Computed values

ZnCs4Sb2 [No. 166] by PBEsol -> average electron effective mass 0.26 mₑ
YPt5Te [P4/mmm] by HSE06 -> mean atomic volume 18.2 Å³ per atom
Y2ScSi6 [P6/mmm] by PBEsol (remark: doubtful) -> DOS near E_F (about ±0.2 eV) 0.592 states/eV per atom
MgGeN2 [No. 122] by PBEsol -> static ε_r 9.3
LaBaTe2 [No. 166], (0001) biaxial strain, ε = +1% by PBEsol (remark: without LO-TO splitting) -> top zone-centre optical mode 137 cm-1
NbRb2SeCl5 [No. 107], under 2 GPa pressure by r2SCAN+D3(BJ) -> static ε_r 7.1
Ga3B4P7 [No. 119], under 3 GPa pressure by r2SCAN+rVV10 -> mean atomic volume 14.6 Å³ per atom
HgAg2LaSi [No. 107] by PET-OMat-S (machine-learned potential) (remark: without LO-TO splitting) -> top zone-centre optical mode 258 cm-1